{"formula": "amorphous InGaZnO4", "case": "O atom (neighbours Ga at 1.88 Å (which has 5 O), Zn at 2.10 Å (5 O), In at 2.14 Å (5 O), In at 2.35 Å (5 O); 2.62 Å from the defect) at an O vacancy (charge 0; the missing O was bonded to 3 In and 1 Zn; nearest metals Zn at 1.6 Å, In at 2.0 Å, In at 2.3 Å, In at 2.5 Å and Zn at 3.0 Å)", "xc": "HSE06 on r2SCAN geometries", "remark": "such values missed their lab check; a learned potential made the glass", "quadrupole coupling C_Q of ¹⁷O [MHz]": 4.15, "field-gradient asymmetry η": 0.47}